Simulation summary

r2SCAN run on Ni5IrGa2 in Pbam finished: atomic volume = 12 A^3/atom
the study of doping limits (r²SCAN+rVV10, against HSE06's band edges) run on Na2ZrSe3 in C2/m finished: n-type doping limit below the CBM = -0.28 eV, p-type pinning energy relative to the VBM = 0.11 eV, higher of the two doping limits, each measured into the gap from its band edge = 0.11 eV